Calculated properties

Nb1 Se4 in C2/c, point defect Bi$_{Nb}$, 1 out of 6
functional: TPSS
density of states within about 0.4 eV of the Fermi energy: 0.260 states/eV per atom

(100) Ga2 La1 Sc2 surface in I4/mmm, 6.6 Å thin film
functional: r2SCAN+SOC
specific surface energy: 1.34 J m⁻²